Calculated properties

Q: What does GGA-PBEsol give for Mn2GaB(010) (Pmn21) (d_slab = 6.5 Å)?
A: The density of states within about 0.2 eV of the Fermi level is 0.552 states/eV per atom, the spin polarisation near the Fermi level is 8.96 % and the largest spin moment on one atom is 2.696 μB.

Q: What does GGA-PBEsol give for a neutral vacancy on the N sublattice (V_N) (next to 6 Hf) in ordered Hf0.8Ti0.2N (C2/m) (30-atom supercell)?
A: The density of states within about 0.4 eV of the Fermi level is 0.361 states/eV per atom.